Simulation summary

compound  space group  method  result
ScTaFeGe2  C2/m  HSE06  formation energy per atom -0.3 eV/atom
Cd5Zn2Se7  R3m  r²SCAN  hole effective mass mh* harmonically averaged over directions 0.278 mₑ
Mo3Co4Sn2  No. 164  r²SCAN  magnetization M 0.8 μB/atom
FeB2  Pmmn  r²SCAN  formation energy per atom -0.1 eV/atom